| compound | space group | case | theory | formation enthalpy [eV atom⁻¹] |
|---|---|---|---|---|
| Li2ZnCl4 | I-42m | - | r²SCAN+rVV10 | -1.81 |
| LiSr2CuH6 | I4/m | spin polarisation off | r²SCAN+rVV10 | -0.51 |
| CuMg2SbS4 | R3m | - | r²SCAN+rVV10 | -0.92 |
| Ca3PtN4 | Immm | - | r²SCAN+rVV10 | -0.60 |
| AuGaGeSe4 | I-4 | - | r²SCAN+rVV10 | -0.36 |
| KZn4SnAs2 | R-3m | - | GGA-PBEsol | -0.17 |
| LuSbO4 | P2/c | - | r²SCAN | -2.58 |
| Li2BiSeBr3 | R3m | - | optB86b-vdW | -1.12 |
| ScCoSb | Pnma | - | r²SCAN | -0.65 |
| Li2CuN | P6/mmm | - | r²SCAN | -0.33 |
| CaMgIn | P-62m | - | r²SCAN | -0.41 |
| MgMn2Bi2 | P-3m1 | - | r²SCAN | -0.05 |